At the hybrid DFT (HSE06) level, orthorhombic Cd1 Mg1 S2 [Pna21, orthorhombic] shows a calculated least direct gap of 3.37 eV and a calculated band gap with spin-orbit coupling of 3.34 eV.
At the r2SCAN+rVV10 level, tetragonal Cd3 Na2 Y2 [I4/mmm, tetragonal] shows a formation energy of -0.21 eV per atom.
According to r2SCAN+rVV10, monoclinic C2 Te1 Y2 [C2/m, monoclinic] has a density of 5.55 g/cm³, an energy above competing phases of 20 meV/atom, a cohesive energy of 6.28 eV/atom and a states at Fermi level of 0.35 per eV per atom.
At the r2SCAN+U level, tetragonal Co1 O4 V1 [I41md, tetragonal] shows an energy of a vacancy of O in a face of 0.31 eV.
At the r2SCAN, from the Fermi surface level, tetragonal Al1 Ir2 Ti1 [I4/mmm, tetragonal] shows a mean plasma frequency of 3.77 eV.
At the a hydrogen-like model (on r2SCAN+rVV10's band mass) level, a N substitutional on O (N_O) in hexagonal O2 Sc2 Se1 [P63/mmc, hexagonal] (remark: a hydrogen-like estimate) shows a dopant acceptor level above the valence-band top of 0.04 eV and a defect's deepest level, from the nearer band edge of 0.04 eV.
At the DFT (r2SCAN) level, trigonal Au1 B5 V3 [P-3m1, trigonal] shows a formation energy of -0.67 eV per atom.
At the r2SCAN+rVV10 level, hexagonal Cs1 N4 Ta1 W1 [P63, hexagonal] shows a formation energy of -0.88 eV per atom.
According to r2SCAN+rVV10, tetragonal Se1 Ta2 [P4/nmm, tetragonal] has a magnetic moment of 0.00 μB per atom.
According to DFT (r2SCAN), orthorhombic Al15 Co12 Li8 Na1 [Cmmm, orthorhombic] has a shear modulus of 44 GPa and a Young's modulus of 107 GPa.
According to hybrid DFT (HSE06), delafossite YCuO2 [R-3m, rhombohedral] has a calculated least direct gap of 4.03 eV.
At the rev-vdW-DF2 level, tetragonal Mo3 S1 Ti2 [P4/nmm, tetragonal] shows a volume of 15.7 Å³ per atom.
According to r2SCAN+rVV10, triclinic As1 Te3 [P-1, triclinic] has a formation energy of 0.06 eV per atom.
According to r2SCAN+rVV10, the (110) surface of Cs12Zn5GeSe12 [P1] has a surface energy of 0.23 J/m².
At the r2SCAN+rVV10 level, monoclinic Ge1 Sc6 Te5 [C2/m, monoclinic] shows a shear modulus of 39 GPa and a Young's modulus of 99 GPa.
According to RPBE, the (100) surface of Ta3Fe5Be2 [P4/mbm] has an adsorption energy of H by RPBE of -0.64 eV, an adsorption energy of N by RPBE of -1.50 eV and an adsorption energy of H less that of N by RPBE of 0.86 eV.